| compound | symmetry | method | volume [Å³ per atom] |
|---|---|---|---|
| CSi3 | P2/m | r2SCAN | 13.6 |